r²SCAN run on Be2 H6 Mg1 [#72] finished: valence-band separation Ev1 − Ev2 = 0.00 eV
r²SCAN run on Ca2ZrSnN4 [P2/m] finished: valence-band separation Ev1 − Ev2 = 0.01 eV